Computed values

Formula & Case & Method & Remark & Result \\
\hline
the reaction W(CH3)3* → W(CH3)2* + CH3* on W(110) & - & rev-vdW-DF2 & this method puts whole depositions too far uphill & energy of reaction with all species adsorbed separately -0.95 eV \\
splitting of chemisorbed SiBrI2 into adsorbed SiBrI and an iodine adatom on Si-terminated Mo3Si(110) & - & optB88-vdW//rev-vdW-DF2 & not checked against measurements & energy of reaction with all species adsorbed separately 0.08 eV \\
HCl* dissociation to Cl* and H* on the Co/Si-terminated CoSi2(110) surface & - & RPBE//rev-vdW-DF2 & not checked against measurements & energy of reaction with all species adsorbed separately -0.92 eV \\
elementary step *Al(CH3) + *H → *Al + *CH4 over Ru(0001) & - & RPBE//rev-vdW-DF2 & this method puts whole depositions too far uphill & energy of reaction with all species adsorbed separately 0.71 eV \\
amorphous Al2O3 surface with an OH density of 7.2 nm⁻² & reaction WF6 → WF5* + F* at a full inhibitor layer of aniline (bound by aniline + OH* → C6H6N* + H2O; 4.5 per nm²), A = 1.11 nm² per cell & optB88-vdW//r2SCAN+rVV10 & not checked against measurements; one patch of a glass that a learned potential made; the slab has a lower form & adsorbed-product state energy with respect to the isolated reactants 2.00 eV \\
the reaction CH2OH* → CH2* + OH* on Al-terminated γ-TiAl(110) & - & optB88-vdW//rev-vdW-DF2 & not checked against measurements & energy of reaction with all species adsorbed separately -1.83 eV \\
surface reaction CHCHCHCHCHCHO(ads) + O(ads) → CHCHCHCHCHCO(ads) + OH(ads) on Rh(111) & - & rev-vdW-DF2 & not checked against measurements & energy of reaction with all species adsorbed separately -0.06 eV \\
bare (0001) face of cobalt & reaction AlMe2(OiPr) → AlCH3* + CH3* + C3H7O* (in which further bonds part too; AlMe2(OiPr) = isopropoxodimethylaluminium), A = 0.84 nm² per cell & r2SCAN+rVV10 & not checked against measurements; other bonds change too & adsorbed-product state energy with respect to the isolated reactants -2.13 eV \\
surface dissociation step TiH(NH2)Cl* + * → Ti(NH2)Cl* + H* on N/Ti-terminated TiN(100) & - & rev-vdW-DF2 & this method puts whole depositions too far uphill & energy of reaction with all species adsorbed separately 0.88 eV \\
amorphous HfO2 surface with an OH density of 6.7 nm⁻² & reaction O-H* + APTES → O-Si(OEt)2(C3H8N)* + EtOH (APTES = (3-aminopropyl)triethoxysilane), A = 1.19 nm² per cell & HSE06-D3(BJ)//r2SCAN+rVV10 & not checked against measurements; one patch of a glass that a learned potential made & adsorbed-product state energy with respect to the isolated reactants -2.48 eV; energy of the separated products relative to the separated reactants -1.82 eV; E_des of the gaseous product 0.66 eV \\
reaction Ti(cyclo[CCHCHCHCH])Cl3* → TiCl3* + cyclo[CCHCHCHCH]* on Si-terminated C54-TiSi2(111) & - & r2SCAN+rVV10//rev-vdW-DF2 & this method puts whole depositions too far uphill; the surface itself rearranges & energy of reaction with all species adsorbed separately 0.52 eV \\
amorphous TiO2 surface with an OH density of 4.1 nm⁻² & reaction [C5H7O2]* + Ru(tmm)(CO)3 → [C5H7O2]Ru(tmm)(CO)2* + CO (Ru(tmm)(CO)3 = tricarbonyl(trimethylenemethane)ruthenium) at a full inhibitor layer of acetylacetone (enol) (bound by Hacac + OH* → C5H7O2* + H2O; 2.0 per nm²), less one molecule per cell,, A = 1.46 nm² per cell & rev-vdW-DF2//r2SCAN+rVV10 & not checked against measurements; one patch of a glass that a learned potential made & adsorbed-product state energy with respect to the isolated reactants 1.13 eV; energy of the separated products relative to the separated reactants 1.31 eV \\